Simulation summary

Compound  Functional  Remark  Transition-state enthalpy at 298 K (relative to the separated reactants, quintet path, step 1 of 2) [kJ/mol]
gas-phase oxidative addition MoCp(CO)(NO) + H2 → MoH2Cp(CO)(NO)  r2SCAN-D4//ωB97X-D3(BJ) (ωB97X-V for some structures)  the same calculation in ωB97M-V missed its lab check on activation energies  183.4